Calculated properties

r²SCAN+rVV10 with HSE06 band edges predicts that 1L SnO in contact with Pt(111) (remark: the sheet didn't stay whole; this method failed a lab check: a barrier's change between two contacts, against spectra) has an electron barrier of 1.75 eV and a hole barrier of 2.24 eV.

r²SCAN+rVV10 gives AlGaAs2(001) [zincblende (100)] with a CaS(100) overlayer a work of separation of 0.775 J/m², a shortest distance across of 2.50 Å and an interface dipole of -1.48 eV.

r²SCAN+rVV10 gives ZnP2(001) with a Zn3Mo2O9(101) overlayer, lattice match 2 a work of separation of 0.490 J/m², a shortest distance across of 2.03 Å and an interface dipole of 0.293 eV.

r²SCAN+rVV10 gives AlSb(111)A with an Al(111) overlayer, lattice match 4 a shortest distance across of 2.63 Å and an interface dipole of 0.105 eV.

r²SCAN+rVV10 with HSE06 band edges predicts that 1L WS2 in contact with TiC(100) (remark: this method failed a lab check: a barrier's change between two contacts, against spectra) has an electron barrier of 0.777 eV and a hole barrier of 1.29 eV.

r²SCAN with HSE06 band edges gives Zn on BeTe(110) (remark: this method failed a lab check: a barrier's change between two contacts on one III–V crystal; this method failed a lab check: a barrier's change between two nitrides or other such compounds on Si or Ge) an electron barrier of 1.59 eV and a hole barrier of 0.814 eV.

a dielectric-dependent hybrid+SOC predicts that the interface of PbTiO3 with NaTa0.25Sb0.75O3 (substrate: NaNbO3(001)) has a hole barrier from the first layer into the second of 1.98 eV, a theoretical first layer's gap of 2.35 eV and a theoretical second layer's gap of 4.48 eV.

r²SCAN gives Cd on a Si(001) substrate an interface energy of 0.853 J/m².

r²SCAN+rVV10 with HSE06 band edges predicts that BeSe(110) covered by PbTe(110), lattice match 2 has a valence offset (film less substrate) of 1.16 eV and a conduction offset (film less substrate) of -1.80 eV.

r²SCAN+rVV10 with HSE06 band edges gives Li2O(111) covered by hexagonal MoS2(0001) a valence offset (film less substrate) of -0.0754 eV and a conduction offset (film less substrate) of -5.30 eV.

r²SCAN+rVV10 gives Ba5Ta4O15(0001) with a ZnO(11-20) overlayer a work of separation of 0.869 J/m², a shortest distance across of 2.04 Å and an interface dipole of 2.33 eV.

r²SCAN+rVV10 gives Fm-3m Au(100) on P-1 In4Sn3O12(001) (remark: this method failed a lab check: work of separation) a work of separation of 1.12 J/m².

a dielectric-dependent hybrid+SOC predicts that the interface of LaGaO3 with NaSbO3 (substrate: SrTiO3(001)) (remark: this method failed a lab check: barrier for electrons) has an electron barrier from the first layer into the second of -3.12 eV.

r²SCAN+rVV10 gives Y3Ga2Te2 (space group P-6m2, #187) (remark: the magnetic order is undecided) a largest atomic moment of 0.28 μB, a magnetisation of 0.00 T, a size of the spin polarisation at Fermi level of 0.00 % and a lead of parallel spins over the best other order of -1 meV per magnetic atom.

r²SCAN+rVV10 predicts that AlSb(111)A with a hexagonal Co(0001) overlayer, lattice match 3 (remark: this method failed a lab check: work of separation) has a work of separation of 2.17 J/m².

r²SCAN+rVV10 predicts that La2Si2O7(001) with a BeO(10-10) overlayer has a work of separation of 1.27 J/m², a shortest distance across of 1.64 Å and an interface dipole of 1.16 eV.